First-principles data

| formula | symmetry | system | functional | remark | result |
|---|---|---|---|---|---|
| NaYC2O6 | C2 | -1.6% uniaxial strain along [100] | PBE | - | lattice constant a 6.885 Å; lattice constant b 5.106 Å; lattice constant c 7.531 Å; density 3.111 g/cm³; mean distance to the nearest neighbour 1.505 Å; shortest distance from Na to its first shell of neighbours 2.396 Å |
| NaBaHfBiO6 | F-43m | - | PBE | doubtful | mean electron effective mass 0.35 electron masses |
| Sn4As3 | R-3m | +3.6% uniaxial strain along [1-100], other dimensions held | PET-MAD-S 1.6 (machine-learned potential) | - | energy relative to the unstrained cell 8.870 meV/atom; uniaxial stress, positive in tension 3.076 GPa |
| RuCoAl2 | P4/mmm | - | r²SCAN | - | volume 12.3 Å³ per atom |
| GeSi9 | Cm | - | GFN1-xTB (tight binding) | - | hole mass (harmonic mean over directions) 0.282 m_e; shear modulus (Hill average) 45.29 GPa; Young's modulus (Hill average) 114.9 GPa; Poisson's ratio (Hill average) 0.269; Vickers hardness (empirical estimate) 6.838 GPa |
| monoclinic WMo₂VTe₈ | Pm | under biaxial strain of -1% in the (001) plane | PBE+D3(BJ) | - | volume 23.6 Å³ per atom |
| orthorhombic In₂AlAsSb₂ | F222 | under biaxial strain of -1.5% in the (001) plane | PET-OMat-S (machine-learned potential) | - | volume 24.7 Å³ per atom |
| orthorhombic In₂AlN₃ | Cmc2₁ | under 5 GPa pressure | HSE06@PBE | - | theoretical band gap 1.60 eV |